Calculations on Zr4C2Bi (R-3m) with DFT-r2SCAN yield a permittivity at 633 nm (ε1) of -3.2 and a permittivity at 633 nm (ε2) of 15.

Calculations on N1 Ni3 Ti3 (Fd3̄m) with DFT-r2SCAN yield a bulk modulus of 216 GPa.

With DFT-r2SCAN, we obtain for Ca3Pt2Ge3 (Cmcm) (remark: metallic, and in good metals electrons carry most of the heat) a bulk over shear modulus of 1.98, a longitudinal sound speed of 4.21 km/s, a transverse sound speed of 2.31 km/s, a mean sound speed of 2.58 km/s, a Debye temperature of 278 K and a minimum lattice thermal conductivity of 0.64 W/(m K).

With r2SCAN+rVV10, we obtain for Bi2 K3 Np1 S6 (C2/m) an electrons per atom (filled shells, K 3p) of 6.0, a band centre from the valence band top (filled shells, K 3p) of -14.33 eV, an electrons per atom (filled shells, Bi 6s) of 2.0, a band centre from the valence band top (filled shells, Bi 6s) of -10.81 eV, an electrons per atom (filled shells, Bi 6p) of 2.1 and an electrons per atom (filled shells, Np 6d) of 1.9.